Calculated properties

Within r2SCAN, TaMnB4 (P6/mmm, hexagonal) is found to have a Ta 5d PDOS at EF (states/eV/Ta atom) of 0.50, a Mn 3d PDOS at EF (states/eV/Mn atom) of 0.67 and a B 2p PDOS at EF (states/eV/B atom) of 0.10.

LaIrGe2 (Immm) was studied in r2SCAN, where its real part of the dielectric function at 633 nm equals 5.9 and its Im(ε) at 633 nm equals 14.

La3Ru2Cu2Ge4 (Immm) was studied in r2SCAN, where its interband ε2 averaged over 800–2500 nm equals 25.

Within r2SCAN, Y2RhCu3 (Fmmm, orthorhombic) is found to have an absorptive part of the interband relative permittivity at 3 eV of 12 and an absorptive part of the interband relative permittivity at 5 eV of 5.6.

Within r²SCAN+rVV10, NaTl3In2Cl6 (C2/m, monoclinic) is found to have a closest Na–Cl contact distance of 2.74 Å, a closest Tl–Cl contact distance of 2.98 Å and a closest In–Cl contact distance of 3.00 Å.

Within r2SCAN, La3ScGe2 (Immm, orthorhombic) is found to have a La 5d PDOS at EF (states/eV/La atom) of 0.77, a La 4f PDOS at EF (states/eV/La atom) of 0.090, a Sc 3d PDOS at EF (states/eV/Sc atom) of 1.05, a Ge 4s PDOS at EF (states/eV/Ge atom) of 0.009 and a Ge 4p PDOS at EF (states/eV/Ge atom) of 0.17.

CaSe2O6 (P21/c, monoclinic) was studied in r2SCAN, where its energy above the ground-state hull equals 51 meV/atom, its crystal binding energy relative to isolated atoms equals 4.08 eV/atom and its crystal density equals 3.24 g/cm³.

RbUIrO6 (Imma, orthorhombic) was studied in r2SCAN, where its energy above the ground-state hull equals 61 meV/atom, its crystal binding energy relative to isolated atoms equals 5.51 eV/atom, its crystal density equals 6.81 g/cm³ and its formation energy per atom including spin-orbit coupling equals -2.177 eV/atom.

Within r²SCAN+rVV10, MgGeBr4 (C2/m, monoclinic) is found to have a valence-band density-of-states effective mass of 1.1 m0, a VB effective density of states at 300 K of 3e+19 cm⁻³ and an energy spacing of the two uppermost valence bands of 1.38 eV.

CdGaCl4 (P-1, triclinic) was studied in r²SCAN+rVV10, where its V/N equals 26.8 Å³ per atom.

Within r2SCAN, Y2Mn2B2C (C2/m) is found to have a magnetization M of 0.49 μ_B/atom.

Within r2SCAN, TmCuGe (P63/mmc, hexagonal) is found to have a ⟨q_Bader⟩(Tm) of 1.66 e, a ⟨q_Bader⟩(Cu) of -0.48 e and a ⟨q_Bader⟩(Ge) of -1.18 e.

Within r2SCAN, Ta6CrFe5 (Cmmm, orthorhombic) is found to have a Ta 5d PDOS at EF (states/eV/Ta atom) of 0.50, a Cr 3d PDOS at EF (states/eV/Cr atom) of 0.46 and a Fe 3d PDOS at EF (states/eV/Fe atom) of 0.50.

BaSnF6 (R-3m, rhombohedral) was studied in r2SCAN, where its electron density-of-states effective mass equals 0.63 m0, its Nc at 300 K equals 1.3e+19 cm⁻³, its energy difference between the first and second conduction bands equals 4.24 eV, its hole effective mass mp* equals 3.2 m0, its valence-band density-of-states effective mass equals 3.9 m0 and its VB effective density of states at 300 K equals 2e+20 cm⁻³.

PbGa2Br2Cl2 (C2/m) was studied in r²SCAN+rVV10, where its closest Pb–Cl contact distance equals 2.88 Å and its closest Ga–Br contact distance equals 2.91 Å.

Within r2SCAN, Ga2GeS (I-42d) is found to have a ⟨q_Bader⟩(Ga) of 0.69 e, a ⟨q_Bader⟩(Ge) of -0.42 e and a ⟨q_Bader⟩(S) of -0.97 e.

Within r²SCAN+U+rVV10, SrMnSn2Br8 (P2/m, monoclinic) is found to have an electron density-of-states effective mass of 1.9 m0, a Nc at 300 K of 6.6e+19 cm⁻³, a CB1–CB2 separation within the CBM spin channel of 0.05 eV, a hole effective mass mp* of 1.0 m0, a valence-band density-of-states effective mass of 1.6 m0 and a VB effective density of states at 300 K of 5e+19 cm⁻³.

NpBrCl4 (P-1, triclinic) was studied in HSE06, where its theoretical bandgap energy equals 1.79 eV.

La3EuZr4O14 (R-3m) was studied in r2SCAN, where its theoretical Eg^dir equals 0.78 eV.

Within r2SCAN, Zr3GeAs2 (Immm, orthorhombic) is found to have a closest Zr–Ge contact distance of 2.72 Å and a closest Zr–As contact distance of 2.73 Å.

Cs2CeAg2Se4 (C2/m, monoclinic) was studied in HSE06, where its theoretical Eg^dir equals 1.45 eV, its bandgap calculated with spin–orbit coupling (SOC) equals 1.07 eV and its theoretical Eg^dir (with SOC) equals 1.33 eV.

Within r2SCAN, Hf4AuGa3 (Pmm2, orthorhombic) is found to have a hyperbolic bandwidth of 0.00 eV and an interband ε2 averaged over 800–2500 nm of 33.

Pb3Ga3SbSi2O14 (P321) was studied in r²SCAN shifted to the HSE06 gap, where its RI (long-wavelength limit) equals 1.95, its ion-clamped dielectric constant equals 3.79, its n at 589 nm equals 1.99, its Δn (long-wavelength limit) equals 0.003, its birefringence at 589 nm equals 0.004 and its νd equals 32.

Within r²SCAN+rVV10, Ba5BiP2 (I4/mcm, tetragonal) is found to have a mean Ba Bader volume of 32.1 Å3, a mean Bi Bader volume of 63.5 Å3 and a mean P Bader volume of 38.8 Å3.